Q: What does LDA give for a neutral Au vacancy (12-fold site) in CaAu6Ge2 (P4/mmm) (36-atom cell, from the pure elements) (remark: doubtful: it includes the strain energy of another functional's geometry)?
A: The ΔEf is 1.0 eV.

Q: What does r2SCAN give for a neutral N vacancy (V_N) (site 2 of 3) in monoclinic Hf6N5 (C2/m, No. 12) (N-rich limit, 33-atom supercell) (remark: doubtful)?
A: The ΔEf is 3.6 eV.

Task: estimate the MS-B86bl result for a neutral Au vacancy in AuSn2Sb (R3m) (28-atom cell, from the pure elements) (remark: doubtful: it includes the strain energy of another functional's geometry).
Answer: ΔEf 0.7 eV

Q: What does LDA give for a neutral Ga interstitial (Ga_i) in orthorhombic As3GaIn5P3 (Pmm2, No. 25) (supercell size: 24 atoms, reference: pure elements) (remark: doubtful: it includes the strain energy of another functional's geometry)?
A: The ΔEf is 1.8 eV.